DFT results

With TM, we obtain for an InHBr(110) slab (space group C2/m, monoclinic) (12.7 Å thin film) (remark: doubtful: the cells may differ in a second way, such as a distortion that only some of them made, so their differences needn't come from the stated change) an E_vac − E_CBM of 3.12 eV.
Calculations on a Fe3W2P(10-10) slab (space group P63/mmc, hexagonal) (8.2 Å thin film) with HSE06 yield a calculated energy band gap of 0.00 eV.
Calculations on a MgCaGe(001) slab (space group P4/nmm, tetragonal) (14.6 Å thin film) with r²SCAN yield an E_vac − E_CBM of 1.74 eV.
With HSE06, we obtain for a La2Mg2Sb2N(001) slab (space group I4/mmm, tetragonal) (8.0 Å thin film) a calculated energy band gap of 0.00 eV.
Calculations on Sn4Sr3Sb (space group I4/mcm, tetragonal) with AM05 yield an electronic density of states near the Fermi level (within about 0.4 eV) of 0.499 states/eV per atom.
With SOGGA, we obtain for ZrPd8 (space group Immm) an electronic density of states near the Fermi level (within about 0.4 eV) of 0.879 states/eV per atom.
Calculations on Al2Ga3Sb5 (space group C2, monoclinic) with PBEsol yield a volume per atom of 28.8 Å^3/atom.
Calculations on an AuAgNa2Te2(11-20) slab (space group P-6m2, hexagonal) (7.0 Å thin film) with r²SCAN yield an E_vac − E_CBM of 3.42 eV.
With HSE06, we obtain for a Sb(Ti) center in hcp titanium (1 out of 36) an electronic density of states near the Fermi level (within about 0.4 eV) of 0.710 states/eV per atom.
Calculations on a neutral C(Si) center (4-fold site) in GeSi4C4Sn (space group Cm, monoclinic) (30-site supercell, all Δμ = 0 relative to the elemental phases) with PET-MAD-S 1.6 (machine-learned potential) yield a formation enthalpy of 4.22 eV.
With HISS, we obtain for a NiMg4O5(100) slab (space group C2/m, monoclinic) (17.1 Å thin film) a net spin moment of 0.20 μ_B/atom.
Calculations on a neutral Vac(Mo) center (site 2 of 2) in Co3Rh3Mo2 (space group P-6m2, hexagonal) (24-site supercell, all Δμ = 0 relative to the elemental phases) with PET-OMat-S (machine-learned potential) yield a formation enthalpy of 2.50 eV.
Calculations on Al4In2As3Sb3 (space group Cm, monoclinic) with HSE06 yield a cell parameter a of 22.26 Å, a b-axis length of 4.283 Å, a unit-cell parameter c of 7.417 Å and a lattice parameter β (conventional cell) of 109.5 deg.
Calculations on an AuAsO3(100) slab (space group C2/m, monoclinic) (9.7 Å thin film) with LDA (remark: doubtful: it includes the strain energy of another functional's geometry) yield a surface formation energy of 0.99 J m⁻².
With PBEsol, we obtain for a CdBaOPo(11-20) slab (space group P63mc, hexagonal) (4.5 Å thin film) a surface formation energy of 0.31 J m⁻².
With HSE06, we obtain for a GaNi4Ta(010) slab (space group C2/m, monoclinic) (11.7 Å thin film) an electronic density of states near the Fermi level (within about 0.2 eV) of 0.397 states/eV per atom.
Calculations on Ga4CuIr3Sr2 (space group P-4m2, tetragonal) with PET-MAD-S 1.6 (machine-learned potential) yield a ΔEf of -0.56 eV per atom.
With PET-OMat-S (machine-learned potential), we obtain for a neutral Vac(Al) center (site 1 of 7) in Al7InP2As6 (space group R3m, rhombohedral) (48-site supercell, all Δμ = 0 relative to the elemental phases) a formation enthalpy of 3.90 eV.
With r²SCAN, we obtain for Ag substituting for Si in FeB-type TiSi (space group Pnma) (1 in 16) a cell parameter a of 6.553 Å, a b-axis length of 3.648 Å, a unit-cell parameter c of 5.019 Å, an average nearest-neighbor distance at the 9-coordinate dopant site of 2.656 Å and a lattice volume change on a per-atom basis of 1.745 %.
With PBEsol, we obtain for a Ti(Hf) center in NiZrHf2 (space group P4/mmm, tetragonal) (1 out of 16) an electronic density of states near the Fermi level (within about 0.4 eV) of 0.916 states/eV per atom.
Calculations on Cd2Hg4Se5S (space group P1) with PBEsol yield a mixing enthalpy with respect to Cc CdHg2Se3 and Cc CdHg2S3 of 2.956 meV per atom.
With SevenNet-0+D3(BJ) (machine-learned potential), we obtain for CsC2N5 (space group C2/c, monoclinic) a ΔEf of -0.06 eV per atom.
With r²SCAN, we obtain for Sn2V4Nb3 (space group P-3m1, trigonal) a ΔEf of -0.08 eV per atom.
Calculations on MnY2AsO8 (space group I-4m2, tetragonal) with HSE06 yield a volume per atom of 13.0 Å^3/atom.
Calculations on chalcopyrite cadmium tin diphosphide with HSE06 yield a volume per atom of 25.5 Å^3/atom.
Calculations on disilicon carbide (space group I41/amd, tetragonal) with HSE03 yield a calculated energy band gap of 0.00 eV.
Calculations on ZrBe2 (space group P6/mmm, hexagonal) with mTASK yield an electronic density of states near the Fermi level (within about 0.2 eV) of 0.499 states/eV per atom and an average electron speed at the Fermi level of 5.224 10⁵ m/s.
With r²SCAN, we obtain for a Ni(Zn) center (site 3 of 5) in InZn7Ca2 (space group P-4m2, tetragonal) (doped with 3.57% nickel) an electronic density of states near the Fermi level (within about 0.4 eV) of 0.450 states/eV per atom.
Calculations on a neutral Mn vacancy in CsMnF4 (space group P4/n) (24-atom cell) with HLE16 (remark: doubtful: the moment doesn't fit the electron count, so bands are partly filled on this k-mesh) yield a total magnetization of the cell of 11.24 μB and a largest local magnetic moment (spin contribution) of 4.063 μB.
Calculations on Rh3Cu5 (space group Cmmm) with SevenNet-l3i5 (machine-learned potential) yield a volume per atom of 13.0 Å^3/atom.
Calculations on an Ag(Pt) center (site 1 of 2) in PtRh2Y (space group C2/m, monoclinic) (1 out of 9) with HSE06 yield a substitution energy of 1.91 eV.
With HISS, we obtain for Zn substituting for Al in MnAl12 (space group Im-3) (1 in 24) an electronic density of states near the Fermi level (within about 0.4 eV) of 0.232 states/eV per atom.